First-principles data

Q: What does DFT (LDA) give for an anatase cell of 16 TiO₂ units in which phosphorus replaces 1 of the titanium atoms and nitrogen replaces 1 of the oxygen atoms (lowest arrangement found, stress-free, space group P1, the ideal anatase cell's axes a ≤ b) (remark: the same calculation in PBEsol on the r2SCAN+rVV10 structure missed its lab check)?
A: The clamped-ion permittivity ε∞,a is 6.75, the electronic dielectric constant ε∞ along b is 6.39 and the clamped-ion dielectric constant in the c direction is 6.09.

Q: What does PBEsol on r²SCAN+rVV10 geometries give for perovskite-type BaTiO₃ in which magnesium replaces 1 of the titanium atoms and lanthanum replaces 2 of the barium atoms in 8 formula units (lowest arrangement found, stress-free, space group Cm, pseudocubic axes a ≤ b ≤ c) (remark: this method missed its lab check)?
A: The clamped-ion permittivity ε∞,a is 6.02, the electronic dielectric constant ε∞ along b is 5.81 and the clamped-ion dielectric constant in the c direction is 5.81.